Computed values

hybrid DFT (HSE06) predicts that BOF [Pmn21] has a computed minimum direct band gap of 11.15 eV.